{"formula": "4-atom Al nanocluster on β-Si3N4(10-10) whose surface holds 4.5 NH2 and 4.5 NH per nm²", "case": "unreacted with the surface", "xc": "r2SCAN+rVV10", "remark": "this method missed its lab check; may include a change of the surface itself", "heaped or upright minus flat-lying energy difference [eV]": 0.50}
{"formula": "Pt_4 supported on the 0.5 ML (2×1) phase of O chemisorbed in the threefold hollows of W(110)", "case": "unreacted with the surface", "xc": "r2SCAN+rVV10", "remark": "this method missed its lab check; a larger cell may hold a lower, longer shape; rests on an intact structure that is metastable against reacting with the surface", "heaped or upright minus flat-lying energy difference [eV]": -0.34}
{"formula": "Fe_2 cluster supported on a MoSe2 monolayer", "case": "unreacted with the surface", "xc": "r2SCAN+rVV10", "remark": "this method missed its lab check; rests on an intact structure that is metastable against reacting with the surface; the flat form isn't level", "heaped or upright minus flat-lying energy difference [eV]": 0.03}
{"formula": "Ni_4/m-HfO2(-111) with 2.3 terminal OH/nm² and 2.3 bridging OH/nm²", "case": "unreacted with the surface", "xc": "rev-vdW-DF2", "remark": "the same calculation in r2SCAN+rVV10 missed its lab check", "heaped or upright minus flat-lying energy difference [eV]": -0.71}
{"formula": "cluster of 5 Sb atoms on Al(111)", "case": "unreacted with the surface", "xc": "RPBE", "remark": "the same calculation in r2SCAN+rVV10 missed its lab check", "heaped or upright minus flat-lying energy difference [eV]": 0.30}
{"formula": "a 2-atom Pt cluster on Rh(111)", "case": "unreacted with the surface", "xc": "PBEsol", "remark": "the same calculation in r2SCAN+rVV10 missed its lab check", "heaped or upright minus flat-lying energy difference [eV]": 2.39}
{"formula": "Bi_3/RuAl(110) (clean surface)", "case": "unreacted with the surface", "xc": "PBEsol", "remark": "the same calculation in r2SCAN+rVV10 missed its lab check; the heaped form may be barely stable, or a saddle", "heaped or upright minus flat-lying energy difference [eV]": 2.81}
{"formula": "a 3-atom Sb cluster on bare InP(110)", "case": "unreacted with the surface", "xc": "PBEsol", "remark": "the same calculation in r2SCAN+rVV10 missed its lab check", "heaped or upright minus flat-lying energy difference [eV]": 0.62}
{"formula": "5-atom Au cluster on bare CoSi2(111), ending in a Si-Co-Si trilayer", "case": "unreacted with the surface", "xc": "RPBE", "remark": "the same calculation in r2SCAN+rVV10 missed its lab check; a larger cell may hold a lower, longer shape", "heaped or upright minus flat-lying energy difference [eV]": -0.05}
{"formula": "4-atom Mg cluster supported on α-cristobalite SiO2(101) with a single-silanol density of 4.9 nm⁻²", "case": "unreacted with the surface", "xc": "r2SCAN+rVV10", "remark": "this method missed its lab check; may include a change of the surface itself", "heaped or upright minus flat-lying energy difference [eV]": -0.75}
{"formula": "a 5-atom W cluster on bare monoclinic WO3(001)", "case": "unreacted with the surface", "xc": "rev-vdW-DF2", "remark": "the same calculation in r2SCAN+rVV10 missed its lab check; an atom lies within the surface; may include a change of the surface itself; the flat form isn't level", "heaped or upright minus flat-lying energy difference [eV]": -1.93}
{"formula": "Mn_6 on bare Si(100)-p(2×2) featuring buckled surface dimers, no passivation", "case": "unreacted with the surface", "xc": "r2SCAN+rVV10", "remark": "this method missed its lab check; an atom lies within the surface; the program warned about an electronic state; the flat form isn't level", "heaped or upright minus flat-lying energy difference [eV]": 0.92}